First-principles data

compound & space group & case & theory & remark & result \\
\hline
marcasite iron disulfide & - & - & PET-OMAD-S (machine-learned potential) & - & softest optical mode frequency at q = 0 (negative if unstable) 199.4 1/cm \\
WSe2 & - & sheet & GGA-PBE & doubtful: it includes the strain energy of another functional's geometry & enthalpy of formation -0.46 eV atom⁻¹ \\
WMoS2Se2 & P-6m2 & +1.5% biaxial strain in the (0001) plane & PET-OMat-S+D3(BJ) (machine-learned potential) & - & strain energy Es 6.271 meV atom⁻¹; mean biaxial stress (tension positive) 3.537 GPa \\
C7 Ge1 Si6 & R3m & +1% axial strain in the [11-20] direction & PET-OMAD-S (machine-learned potential) & - & strain energy Es 1.337 meV atom⁻¹; uniaxial tensile stress (negative in compression) 4.094 GPa \\
Ge1 Ni1 Si1 & F-43m & - & GGA-PBEsol & - & volume 14.2 Å³ per atom \\
ordered W0.25Mo0.75S2 & Imm2 & -0.75% axial strain in the [100] direction & PET-OMat-S+D3(BJ) (machine-learned potential) & - & strain energy Es 0.631 meV atom⁻¹; uniaxial tensile stress (negative in compression) -1.564 GPa \\
ordered Sn1.5Ge0.5SiN4 & Pm & - & MACE-MPA-0 (machine-learned potential) & - & enthalpy of formation -0.24 eV atom⁻¹ \\
Hf1 O6 Pb2 Sn1 & C2/m & - & SevenNet-0+D3(BJ) (machine-learned potential) & - & enthalpy of formation -2.12 eV atom⁻¹ \\
Au4 Br2 Cl1 N3 & C2 & -3% axial strain in the [100] direction & rev-vdW-DF2 & - & DOS within ~0.2 eV of EF 0.192 states/eV per atom \\
Re1 S1 Se1 & P-6m2 & - & optB86b-vdW & doubtful: it includes the strain energy of another functional's geometry & enthalpy of formation -0.24 eV atom⁻¹ \\
cubic K2PtBr6 & Fm-3m & +1.2% shear strain between [110] and [001] & r²SCAN & - & theoretical Eg^dir 1.339 eV \\
HfPtS4 & P2/m & - & PET-MAD-S 1.6+D3(BJ) (machine-learned potential) & - & bulk modulus K 39 GPa \\